GW (G0W0 from PBEsol) gives Al2 Ga1 P3 (Cmc2₁) a theoretical band gap of 2.39 eV.

PBE+D3(BJ) gives WMo2VS8 (Cm) a theoretical band gap of 0.00 eV.

HSE06@PBE predicts that Al5 Ga1 N6(101̄0) surface (P31m) (14.1 Å thin film) has a theoretical band gap of 4.24 eV.

DFT-HSE06 predicts that a (110) thin film of Mg₂Si (dimagnesium silicide) (around 11 Å in thickness) has a theoretical band gap of 0.70 eV.

DFT-HSE06 predicts that Mg4 S2 Se1 Te1 (Pm) has a theoretical band gap of 2.68 eV.

PBE0@PBE predicts that a 2D sheet of Pt1 S2 Se2 Sn1 has a theoretical band gap of 2.16 eV.

PBE0@PBE gives the (110) surface of zinc-blende SiGe (F-43m) (7.9 Å film, hydrogen-capped) a theoretical band gap of 2.61 eV. As measured, Si0.5Ge0.5 (alloy, amorphous) has an optical gap of 1.45 eV (film, hydrogenated a-Si,Ge:H, about 50 at.% Ge, glow discharge, Tauc plot).

DFT-r2SCAN predicts that caesium silver indium chloride double perovskite has a theoretical band gap of 1.54 eV.